Computed values

compound & symmetry & theory & d_NN(Al–Al) [Å] & nearest-neighbour bond length d(Ba–Al) [Å] \\
\hline
BaAl2 & Fd-3m & DFT (r2SCAN) & 3.01 & 3.53 \\